Calculated properties

| compound | symmetry | system | method | remark | result |
|---|---|---|---|---|---|
| diamond cubic silicon | Fd-3m | O(i)–Se(Si) pair, charge 0, Cs symmetry, local vibrational mode: the highest of 2, an asymmetric Si-O-Si stretch | r²SCAN | - | harmonic frequency 1108 cm^-1; harmonic vibrational frequency (64-site supercell, single k-point) 1117 cm^-1; harmonic vibrational frequency with ¹⁸O substituted for ¹⁶O at the defect O atom 1058 cm^-1 |
| hydroxylated α-Al2O3(0001), with 15.3 bridging OH per nm² | - | band of the C-C stretch of CH bonded to two C and Hf (mixed with the bend of CH bonded to two C and Hf; the highest in wavenumber of 4 such; one mode per cell) at the reacting site after the step O-H* + Hf(MeCp)2Me(OMe) → O-Hf(MeCp)2(OMe)* + CH4, 1.4 nm² cell | r²SCAN+rVV10 | such values missed their lab check in r2SCAN+rVV10; the product may have lower forms | harmonic vibrational frequency 1526 cm^-1; harmonic frequency with H replaced by D 1483 cm^-1 |
| 4H-SiC | P63mc | interstitial C next to interstitial H, 4H polytype, charge -1, C1 symmetry, local vibrational mode: the highest of 7 found about its light atoms, mainly a stretch of C-H | HSE06 at r²SCAN's lattice | further local modes may be missing | harmonic frequency 2992 cm^-1 |
| HfO2(-111) (monoclinic, clean surface) | - | band of the rock of CH3 bonded to Si (the highest in wavenumber of 3 such; 3 modes per cell) at the reacting site after the step SiMe3(NMe2) → SiMe3* + NMe2*, A_cell = 1.3 nm² | r²SCAN+rVV10 | such values missed their lab check in r2SCAN+rVV10; the product may have lower forms | intensity-weighted mean harmonic frequency 845 cm^-1; harmonic frequency with H replaced by D 733 cm^-1 |
| w-aluminum nitride | - | N(i), charge +1, Cs symmetry, local vibrational mode: the only one, mainly a stretch of N-N | HSE06 at r²SCAN's lattice | - | harmonic frequency 1579 cm^-1 |
| β-Si3N4(0001) with NH2 and NH coverages of 6.0 and 6.0 nm⁻² | - | band of the scissor of NH2 bonded to Si (7 modes per cell) at the reacting site before the step N-H* + MoF6 → N-MoF5* + HF, A_cell = 1.5 nm² | rev-vdW-DF2 | such values missed their lab check in r2SCAN+rVV10 | intensity-weighted mean harmonic frequency 1484 cm^-1 |
| α-cristobalite SiO2(101) with 4.9 single silanols per nm² | - | band of the bend of OH bonded to Si (the highest in wavenumber of 3 such; one mode per cell) at the reacting site after the step O-H* + Si(nPr)(OMe)3 → O-Si(nPr)(OMe)2* + MeOH, 1.6 nm² cell | GGA-PBEsol | such values missed their lab check in r2SCAN+rVV10; the product may have lower forms | harmonic vibrational frequency 1067 cm^-1 |
| monoclinic ZrO2 | P21/c | Cl on O's site next to interstitial H, charge +2, at a 3-fold site of O, C1 symmetry, local vibrational mode: the 2nd highest of 2, a bend or wag of H across its bond to O | PBEsol at r²SCAN's lattice | - | harmonic frequency 869 cm^-1 |
| 2H-molybdenum disulfide | - | Nb(Mo)–N(S) pair, 2H polytype, at the measured lattice, charge 0, Cs symmetry, local vibrational mode: the 3rd highest of 4 | RPBE | - | harmonic frequency 537 cm^-1 |
| gaseous NiOCl⁻ | - | triplet, anion of: chlorooxonickel | ωB97X-D3(BJ) | - | harmonic wavenumber of normal mode 1 of 4 in order of increasing frequency 136 cm^-1; harmonic wavenumber of normal mode 2 of 4 in order of increasing frequency 137 cm^-1; harmonic wavenumber of normal mode 3 of 4 in order of increasing frequency 336 cm^-1; harmonic wavenumber of normal mode 4 of 4 in order of increasing frequency 892 cm^-1 |
| IGZO | P2/m | H(i)–V(O) pair, Ga and Zn ordered in rows, charge +1, Cs symmetry, local vibrational mode: the highest of 3, mainly a stretch of Ga-H | HSE06 at r²SCAN's lattice | - | harmonic vibrational frequency (84-site supercell, single k-point) 1149 cm^-1 |
| Ge(100)-(2×1), with one OH and one H on each dimer, and every OH on the same side of the row | - | band of the Ge-O stretch of OH bonded to Ge (4 modes per cell), 1.3 nm² cell | GGA-PBEsol | - | intensity-weighted mean harmonic frequency 637 cm^-1 |
| rutile tin dioxide | P42/mnm | H(i), charge +1, Cs symmetry, local vibrational mode: the 3rd highest of 3, a bend or wag of H across its bond to O | RPBE at r²SCAN's lattice | - | harmonic frequency 914 cm^-1 |
| hafnium silicate | I41/amd | H(i)–B(Si) pair, charge 0, C1 symmetry, local vibrational mode: the highest of 4, mainly a stretch of O-H | PBEsol at r²SCAN's lattice | - | harmonic frequency 3407 cm^-1 |
| zincblende Si0.5Ge0.5 | F-43m | H(i)–Sn(Ge) pair, an ordered alloy, charge -1, C3v symmetry, local vibrational mode: the highest of 4, mainly a stretch of Si-H | HSE06 at r²SCAN's lattice | the cell may be too small; rough, as the stretch pulls hard on its neighbours | harmonic vibrational frequency (64-site supercell, single k-point) 1496 cm^-1 |
| ordered Hf0.5Zr0.5O2 | Pc | H(i)–Sr(Hf) pair, polar orthorhombic phase, Hf and Zr in alternate (001) planes, charge -3, C1 symmetry, local vibrational mode: the highest of 3 | PBEsol at r²SCAN's lattice | - | harmonic frequency 1411 cm^-1 |